DFT results

fluorite calcium difluoride, Cl_i by HSE06 (remark: the guest may have taken a host atom's site) -> r_min(Cl–F), charge state q = +3 1.77 angstrom